First-principles data

When Rh$_6$Pt in C2/m (uniaxial [010] strain of -0.8%) is calculated with DFT-HSE06, the density of states within about 0.2 eV of the Fermi level is 0.891 states/eV per atom, the energy relative to the unstrained cell is 0.927 meV/atom and the uniaxial stress, positive in tension is -2.685 GPa.

We ran DFT-r2SCAN on Ta$_5$W$_4$Mo in P4/mmm and found that its density of states within about 0.2 eV of the Fermi level is 0.696 states/eV per atom, its shear modulus (Hill average) is 67.34 GPa, its Young's modulus (Hill average) is 185.6 GPa, its elastic constant C11 is 365.9 GPa, its elastic constant C12 is 197.8 GPa and its elastic constant C13 is 198.7 GPa.

When NpCuPO in P4/nmm is calculated with PBEsol+SOC, the density of states within about 0.2 eV of the Fermi level is 1.274 states/eV per atom, the largest spin moment on one atom is 2.784 μB and the largest orbital moment on one atom, in size is 2.316 μB.

We ran DFT-r2SCAN on VReSe$_2$Te$_2$ in P$\bar{6}$m2 and found that its density of states within about 0.2 eV of the Fermi level is 0.408 states/eV per atom, its spin polarisation near the Fermi level is 15.98 % and its largest spin moment on one atom is 1.064 μB.

We ran rev-vdW-DF2 on FeV$_2$S$_6$ in C2/m (under uniaxial strain of +2% in the [010] direction, other dimensions fixed) and found that its density of states within about 0.2 eV of the Fermi level is 0.399 states/eV per atom, its energy relative to the unstrained cell is 3.218 meV/atom and its uniaxial stress, positive in tension is 2.980 GPa.

We ran v2-sregTM on ZrNbSe$_4$ in P2/m (under uniaxial strain of +3% in the [001] direction, other dimensions fixed) and found that its density of states within about 0.2 eV of the Fermi level is 0.480 states/eV per atom.

We ran WC on AuGeSb in F$\bar{4}$3m and found that its density of states within about 0.2 eV of the Fermi level is 0.281 states/eV per atom and its mean Fermi velocity is 8.008 10⁵ m/s.

We ran DFT-r2SCAN on YbPd2Pt in P4/mmm (+1.6% biaxial strain in the (001) plane) (remark: doubtful: the average over energy may be far from the value at the Fermi level itself, and can even change the other way) and found that its density of states within about 0.2 eV of the Fermi level is 4.578 states/eV per atom.

We ran SG4 on CaIrPb2 in Cmcm (-1% biaxial strain in the (001) plane) and found that its density of states within about 0.2 eV of the Fermi level is 0.521 states/eV per atom.

We ran DFT (LDA) on Ti$_4$NbMoNi$_2$ in P4/mmm and found that its density of states within about 0.2 eV of the Fermi level is 1.005 states/eV per atom.

When Mo$_5$Ru$_3$Ni$_2$ in Cm (10 GPa) is calculated with DFT-PBEsol, the density of states within about 0.2 eV of the Fermi level is 0.915 states/eV per atom.

When Au$_6$CuAl$_2$ in C2/m (+3.6% isotropic strain within the (001) plane) is calculated with optB88-vdW, the density of states within about 0.2 eV of the Fermi level is 0.305 states/eV per atom.

When Mg$_4$Pt$_2$GaPb in P$\bar{6}$m2 is calculated with DFT-r2SCAN, the density of states within about 0.2 eV of the Fermi level is 0.190 states/eV per atom.

When MgZrAu in P$\bar{6}$2m is calculated with DFT-HSE06, the density of states within about 0.2 eV of the Fermi level is 0.496 states/eV per atom, the elastic constant C11 is 155.4 GPa, the elastic constant C12 is 65.98 GPa, the elastic constant C13 is 111.2 GPa, the elastic constant C33 is 102.9 GPa and the elastic constant C44 is 74.79 GPa.

We ran HISS on Ti$_2$InTe$_4$ in P2/m (in the unit cell of Zr$_2$InTe$_4$) and found that its density of states within about 0.2 eV of the Fermi level is 0.577 states/eV per atom.

We ran WC on metallic lithium (Li) in I4/mmm and found that its density of states within about 0.2 eV of the Fermi level is 0.496 states/eV per atom and its mean Fermi velocity is 7.992 10⁵ m/s.

When ZrWGe in I4/mmm is calculated with DFT-PBEsol, the density of states within about 0.2 eV of the Fermi level is 0.472 states/eV per atom.

When TiNi$_6$Zn in P$\bar{6}$m2 is calculated with DFT-PBEsol, the density of states within about 0.2 eV of the Fermi level is 1.096 states/eV per atom, the spin polarisation near the Fermi level is -17.84 % and the largest spin moment on one atom is 0.089 μB.

When Mn5CoNi in R3m (-2% biaxial strain in the (0001) plane) is calculated with DFT (LDA), the density of states within about 0.2 eV of the Fermi level is 1.401 states/eV per atom.

When LaCoPb6 in P4/mmm is calculated with DFT (LDA), the density of states within about 0.2 eV of the Fermi level is 0.780 states/eV per atom.

When W$_2$Co$_3$Al in P4/mmm (in the unit cell of Ti$_2$Co$_3$Al) is calculated with vdW-DF-C09, the density of states within about 0.2 eV of the Fermi level is 1.332 states/eV per atom, the spin polarisation near the Fermi level is -30.16 % and the largest spin moment on one atom is 1.287 μB.

We ran r2SCAN+rVV10 on Ru$_2$Mo$_2$Si$_3$Ge in P4mm and found that its density of states within about 0.2 eV of the Fermi level is 0.598 states/eV per atom.

When RuBi$_2$ in C2/m is calculated with DFT (LDA), the density of states within about 0.2 eV of the Fermi level is 0.627 states/eV per atom.

We ran r2SCAN-L on Sb$_2$InSn in P4/mmm (remark: doubtful: the k-mesh, or the interpolation on it, may be too coarse) and found that its density of states within about 0.2 eV of the Fermi level is 0.552 states/eV per atom and its mean Fermi velocity is 7.707 10⁵ m/s.

We ran r2SCAN+D3(BJ) on Hf$_2$NbS$_5$Te in Cm (uniaxial [100] strain of -1%) and found that its density of states within about 0.2 eV of the Fermi level is 0.359 states/eV per atom, its energy relative to the unstrained cell is 0.989 meV/atom and its uniaxial stress, positive in tension is -1.313 GPa.

We ran MS0 on Al$_3$CoNi in P3m1 and found that its density of states within about 0.2 eV of the Fermi level is 0.575 states/eV per atom.

We ran DFT-r2SCAN on CuCo$_2$CrO$_4$ in C2/m (+1.6% isotropic strain within the (001) plane) (remark: doubtful: the run may have ended in a false, metastable or unconverged electronic or spin state) and found that its density of states within about 0.2 eV of the Fermi level is 0.467 states/eV per atom, its spin polarisation near the Fermi level is 49.78 % and its largest spin moment on one atom is 2.096 μB.

When CaRhCoP$_2$ in I$\bar{4}$m2 is calculated with DFT-PBEsol, the density of states within about 0.2 eV of the Fermi level is 0.630 states/eV per atom, the spin polarisation near the Fermi level is 12.14 %, the shear modulus (Hill average) is 79.12 GPa, the Young's modulus (Hill average) is 197.2 GPa, the elastic constant C11 is 227.8 GPa and the elastic constant C12 is 64.85 GPa.

When MoPt in Pmma (+3% biaxial strain in the (001) plane) is calculated with mBEEF, the density of states within about 0.2 eV of the Fermi level is 0.736 states/eV per atom, the mean Fermi velocity is 3.595 10⁵ m/s, the energy relative to the unstrained cell is 47.61 meV/atom and the mean in-plane stress, positive in tension is 16.23 GPa.

When Ba$_2$Ga$_3$Al$_4$Ge in P$\bar{4}$m2 (+4.5% (001) biaxial strain, out-of-plane dimension fixed) is calculated with DFT-r2SCAN, the density of states within about 0.2 eV of the Fermi level is 0.263 states/eV per atom, the energy relative to the unstrained cell is 34.24 meV/atom and the mean in-plane stress, positive in tension is 4.740 GPa.

We ran DFT-r2SCAN on Pb$_2$MnNSb in P4/mmm (remark: not the ground state) and found that its density of states within about 0.2 eV of the Fermi level is 0.419 states/eV per atom, its spin polarisation near the Fermi level is 3.35 % and its largest spin moment on one atom is 4.109 μB.

When Pt3TeSe5 in R3 is calculated with DFT (LDA), the density of states within about 0.2 eV of the Fermi level is 0.282 states/eV per atom.